ωB97M(2)//PBE0-D3(BJ) gives the gas-phase reaction GeH3(NH2) → GeH3 + NH2 (remark: not checked against measurements) a bond dissociation enthalpy (BDE) at 298 K of 355.6 kJ/mol.